First-principles data

Q: What does r2SCAN give for the Ge<sub>P</sub> defect in tetragonal Al<sub>4</sub>PAs<sub>3</sub> (space group I-42m) (substitution level 1/5) (remark: doubtful: the moment doesn't fit the electron count, so bands are partly filled on this k-mesh)?
A: The total magnetization of the cell is 0.750 Bohr magnetons and the largest local magnetic moment (spin contribution) is 0.105 Bohr magnetons.

Task: estimate the SCAN+rVV10 result for Zr substituting for Nb in CsNbCl6 (space group R-3m) (1 in 4).
Answer: total magnetization of the cell 0.998 Bohr magnetons and largest local magnetic moment (spin contribution) 0.096 Bohr magnetons

Q: What does HISS give for the F<sub>C</sub> defect in cubic CuBC<sub>4</sub>N<sub>4</sub> (space group P-43m) (substitution level 1/16)?
A: The total magnetization of the cell is 1 Bohr magnetons.

Q: What does rVV10 give for the N<sub>O</sub> defect in trigonal LaZrSbO<sub>6</sub> (space group P312) (doped with 16.7% nitrogen)?
A: The total magnetization of the cell is 1 Bohr magnetons and the largest local magnetic moment (spin contribution) is 0.539 Bohr magnetons.